Computed values

According to DFT-r2SCAN, V<sub>4</sub>AgGaC<sub>2</sub> (P-6m2) has a volume of 12 Å³ per atom.
At the r²SCAN+rVV10 level, Ac<sub>2</sub>HgO<sub>2</sub> (I4/mmm) shows a nearest neighbours (Ac–O) of 2.47 Å and a nearest neighbours (Hg–Ac) of 3.68 Å.
At the r²SCAN+rVV10 level, C<sub>13</sub>H<sub>14</sub>OS (P-1) shows a distance to the next valence band of 0.00 eV.
At the DFT-r2SCAN level, MgCuIn<sub>2</sub> (Cmcm) shows a states at the Fermi level per eV per atom of its element (Cu 3d) of 0.046, a states at the Fermi level per eV per atom of its element (In 5s) of 0.070 and a states at the Fermi level per eV per atom of its element (In 5p) of 0.29.
At the DFT-r2SCAN level, Y4RuAg3 (P4/mmm) shows a plasma frequency of 4.64 eV, a rms Fermi velocity of 5.38 ×10⁵ m/s, a resistivity times mean free path of 13.2 ×10⁻¹⁶ Ω m², a lowest plasma frequency of 4.41 eV, a highest plasma frequency of 5.07 eV and a resistivity times mean free path along best axis of 12.2 ×10⁻¹⁶ Ω m².
At the r²SCAN+rVV10 level, SbF3 (Pnma) shows an electron effective mass of 2.40 electron masses.
At the r²SCAN+rVV10 level, Na<sub>3</sub>NdTm<sub>2</sub>Se<sub>6</sub> (C2/m) shows a volume of 25 Å³ per atom.
According to r²SCAN+rVV10, BaHgGa<sub>2</sub>Cl<sub>8</sub> (R-3) has an electrons per atom (filled shells, Ga 4p) of 1.5, an electrons per atom (filled shells, Cl 3p) of 5.5 and a band centre from the valence band top (filled shells, Cl 3p) of -3.49 eV.
At the DFT-r2SCAN level, Y4AuS2 (Cmcm) shows a states at the Fermi level per eV per atom of its element (Y 4d) of 0.61, a states at the Fermi level per eV per atom of its element (Au 5d) of 0.067 and a states at the Fermi level per eV per atom of its element (S 3p) of 0.050.
At the DFT-HSE06 level, Sr2Pa(SH)S4 (Cmc21) shows a calculated band gap of 2.5 eV.
At the DFT-r2SCAN level, Pd<sub>4</sub>InAl<sub>3</sub> (R-3m) shows a nearest neighbours (Pd–Al) of 2.54 Å and a nearest neighbours (Pd–In) of 2.75 Å.
According to DFT-HSE06, EuHf(BO<sub>3</sub>)<sub>2</sub> (R-3) has a calculated band gap of 3.3 eV.